Simulation summary

Calculations on Al on Ga's site in zinc-blende GaAs (F-43m) (neutral) with r²SCAN yield a distance from Al to As (the 4 nearest As) of 2.45 Å and a stretching force constant between Al and As (the 4 nearest As) of 6.1 eV/Å².